DFT results

At the GGA-PBEsol level, La2As4O8BrCl (space group I4/mmm) shows a cell volume per atom of 14.9 A^3/atom.

According to GGA-PBEsol, the rubidium calcium mercury fluoride Rb2CaHgF6 (space group Fm-3m) has a bulk modulus B of 55 GPa.

According to PET-OMat-S (machine-learned potential), Cu2SiSe2Te (space group Imm2) (remark: without LO-TO splitting) has a maximum zone-center phonon frequency (no LO-TO splitting) of 391 cm^-1.

According to EAM (force field), Co2Cu3Au3 (space group P2/m) has a bulk modulus B of 137 GPa.

At the PET-OMat-S (machine-learned potential) level, intermetallic TaMnAu6 (space group C2/m) shows a G_H of 36.54 GPa, an isotropic Young's modulus in the Voigt–Reuss–Hill (VRH) scheme of 101.1 GPa, a Hill-averaged Poisson ratio of 0.383, an isotropic aggregate V_P of 3.384 km s⁻¹, a polycrystalline shear wave velocity of 1.472 km s⁻¹ and a θ_D from the mean sound velocity of 190.8 K.

According to GGA-PBEsol, Ag3AlS4 (space group I-42m) has an E_form of -0.31 eV/atom.

At the HSE level, intermetallic TiNiCu2 (space group P2_1/m) (+1% biaxial strain in (001), no Poisson relaxation) shows a calculated band gap E_g of 0.00 eV.

At the HSE06+D3 level, SiCl3 (space group R-3) (+2.25% shear strain between [1-100] and [11-20]) shows a calculated band gap E_g of 6.40 eV.

At the GGA-PBEsol level, intermetallic Nb2Mo5 (space group C2/m) shows a cell volume per atom of 15.9 A^3/atom.

At the r²SCAN+D4 level, Sb2Se2Te (space group R-3m) (-1% uniaxial strain along [0001]) shows a calculated direct gap E_g,dir of 0.560 eV.

According to r²SCAN+rVV10, FeN3O3Br (space group P6_3mc) (remark: doubtful) has an effective mass of electrons of 7.25 m_0.

At the PET-MAD-S 1.6 (machine-learned potential) level, Mg3Y3RhAgZn (space group P-6) shows a G_H of 25.25 GPa, an isotropic Young's modulus in the Voigt–Reuss–Hill (VRH) scheme of 66.30 GPa, a second-order elastic constant C11 of 86.38 GPa, a second-order elastic constant C12 of 36.90 GPa, a second-order elastic constant C13 of 52.54 GPa and a second-order elastic constant C33 of 75.79 GPa.

According to r²SCAN+rVV10, the lead bismuth sulfide PbBi2S4 (space group R-3m) ((0001) plane strained biaxially by -2%) has a strain energy per atom of 6.720 meV atom⁻¹ and an average of the two in-plane principal stresses (tension taken as positive) of -2.063 GPa.

According to LDA, TaSiC2 (space group Pmm2) has a calculated band gap E_g of 0.00 eV.

At the vdW-DF-C09 level, Ga7P4As3 (space group R3m) shows an E_form of -0.34 eV/atom.

At the GGA-PBEsol level, gallium(II) sulfide (space group Pnnm) (initial space group P21/c) shows a crystallographic density D_x of 4.216 g/cm³ and a c-axis lattice parameter of 3.637 angstrom. When GaS (P63/mmc) is measured, the density is 3.86 g/cm³ (298 K).

At the HSE level, the titanium vanadium molybdenum oxide TiVMo2O6 (space group R3) (remark: doubtful) shows a calculated band gap E_g of 0.00 eV.

According to SCAN+rVV10, intermetallic ZrAuSn (space group P6_3mc) (remark: doubtful: it includes the strain energy of another functional's geometry) has a relative total energy (Pnma phase taken as zero) of -3.95 meV atom⁻¹.

At the r²SCAN level, intermetallic Cs3RbSn4Bi4 (space group Cm) (under uniaxial strain of -4.5% in the [001] direction) shows a strain energy per atom of 7.987 meV atom⁻¹ and a uniaxial stress (tension positive) of -1.246 GPa.

At the PET-OMAD-S (machine-learned potential) level, InGa4P2As3 (space group Imm2) ((001) plane strained biaxially by -4.5%) shows a strain energy per atom of 31.29 meV atom⁻¹ and an average of the two in-plane principal stresses (tension taken as positive) of -5.194 GPa.

According to PET-OMat-S (machine-learned potential), the molybdenum ruthenium iridium oxide MoRuIrO6 (space group P3m1) has a second-order elastic constant C44 of 151.9 GPa, a Hill-averaged Poisson ratio of 0.307, an isotropic aggregate V_P of 6.883 km s⁻¹, a polycrystalline shear wave velocity of 3.633 km s⁻¹ and a θ_D from the mean sound velocity of 562.1 K.

At the GW (G₀W₀@PBE) level, alpha-lithium nitride ((0001) plane strained biaxially by -2.4%) shows a calculated band gap E_g of 1.79 eV. Experimentally, unstrained Li3N (P6/mmm) has a band gap of 2.2 eV (300 K).

At the HSE level, the platinum palladium silicide PtPdSi4 (space group R-3m) shows a near-Fermi-level density of states (DOS, window half-width ≈ 0.2 eV) of 0.248 states/eV per atom.

According to PBEsol+DMFT, intermetallic W2Ta3Ni (space group P4/mmm) has a maximum PM-phase persistent d-shell moment of 0.092 Bohr magnetons, a maximum short-time (τ = 0) d-shell moment of 1.080 Bohr magnetons and a quasiparticle mass enhancement 1/Z of 1.075.